First-principles data

Task: estimate the phonons alone in r²SCAN, at 300 K result for Be3Ni2Co (P-3m1).
Answer: r2SCAN electron mean free path at 300 K 34.8 nm

Task: estimate the phonons alone in r²SCAN, at 300 K result for ScHfInN (P-6m2).
Answer: r2SCAN electron mean free path at 300 K 16.5 nm